DFT results

crystal  space group  system  method  result
wurtzite gallium nitride  P63mc  C at the Ga position next to Sc at the Ga position  r2SCAN meta-GGA  lowest energy found relative to the nearest pair (charge +1, 4.5 Å apart) 0.45 eV
baddeleyite-type hafnium oxide  -  Ba at the Hf position next to N at the O position  r2SCAN meta-GGA  lowest energy found relative to the nearest pair (charge -3, 4.6 Å apart) -0.43 eV; lowest energy found relative to the nearest pair (charge -3, 4.92 Å apart) -0.56 eV
monoclinic ZrO2  P21/c  F on O's site next to Hf on Zr's site  r2SCAN meta-GGA  lowest energy found relative to the nearest pair (charge +1, 3.61 Å apart) 0.01 eV; lowest energy found relative to the nearest pair (charge +1, 3.75 Å apart) 0.00 eV; lowest energy found relative to the nearest pair (charge +1, 3.96 Å apart) 0.00 eV; lowest energy found relative to the nearest pair (charge +1, 4.31 Å apart) 0.00 eV; lowest energy found relative to the nearest pair (charge +1, 4.57 Å apart) 0.00 eV; lowest energy found relative to the nearest pair (charge +1, 4.81 Å apart) 0.00 eV